DFT results

At the RPBE//rev-vdW-DF2 level, SiH2CH3 adsorbed on Co/Si-terminated CoSi(100) precovered with 1.9 ethylcyclopentadienyl groups per square nanometre (slab area 1.56 × 10⁻¹⁴ cm² per cell) (remark: the same calculation in rev-vdW-DF2 missed its lab check on clean surfaces; the clean surface's cell may differ in width) shows an adsorption energy relative to that on the clean surface (positive = destabilized) of -0.03 eV.
According to r²SCAN+rVV10//rev-vdW-DF2, SiH2I2 adsorbed on Si-terminated tetragonal MoSi2(112) precovered with 1.8 C6H6 per nm² (slab area 1.65 × 10⁻¹⁴ cm² per cell) (remark: the same calculation in rev-vdW-DF2 missed its lab check on clean surfaces; the clean surface's cell may differ in width) has an adsorption energy relative to that on the clean surface (positive = destabilized) of -0.05 eV.
According to r²SCAN+rVV10//rev-vdW-DF2, NH3 on ethylbenzene-modified Ru(10-15) (1.8 ethylbenzene molecules nm⁻²) (1.69 nm² cell, PhEt: ethylbenzene) (remark: the same calculation in rev-vdW-DF2 missed its lab check on clean surfaces; the clean surface's cell may differ in width) has an adsorption energy relative to that on the clean surface (positive = destabilized) of 0.45 eV.
At the r²SCAN+rVV10//rev-vdW-DF2 level, atomic H adsorbed on Mo(321) precovered with 1.8 ethylbenzene per nm² (1.67 nm² cell, PhEt: ethylbenzene) (remark: the same calculation in rev-vdW-DF2 missed its lab check on clean surfaces; the clean surface's cell may differ in width) shows an adsorption energy relative to that on the clean surface (positive = destabilized) of 0.03 eV.
At the rev-vdW-DF2 level, chd adsorbed on Rh(111) precovered with 1.9 (EtCp) per nm² (1.57 nm² cell, chd: 1,3-cyclohexadiene) (remark: this method missed its lab check on clean surfaces; the clean surface's cell may differ in width) shows an adsorption energy relative to that on the clean surface (positive = destabilized) of 0.34 eV.
At the RPBE//rev-vdW-DF2 level, Si2H6 adsorbed on Cl-precovered (8.9 nm⁻²) Si-terminated Mo3Si(110) (slab area 1.35 × 10⁻¹⁴ cm² per cell) (remark: the same calculation in rev-vdW-DF2 missed its lab check on clean surfaces; an adsorbed state may be short-lived; an adsorbate has partly split; it binds differently on the clean surface) shows an adsorption energy relative to that on the clean surface (positive = destabilized) of 0.93 eV.
At the rev-vdW-DF2 level, H2 adsorbed on Si-terminated MnP-type RhSi(011) (axes b < a < c) precovered with 8.8 Cl per nm² (slab area 1.58 × 10⁻¹⁴ cm² per cell) (remark: this method missed its lab check on clean surfaces; it binds differently on the clean surface) shows an adsorption energy relative to that on the clean surface (positive = destabilized) of -0.09 eV.
According to rev-vdW-DF2, Si2Cl6 adsorbed on the Cp-precovered, Ni/Si-terminated NiSi(111) surface (1.9 Cp/nm²) (slab area 1.54 × 10⁻¹⁴ cm² per cell) (remark: this method missed its lab check on clean surfaces; the clean surface's cell may differ in width) has an adsorption energy relative to that on the clean surface (positive = destabilized) of -0.13 eV.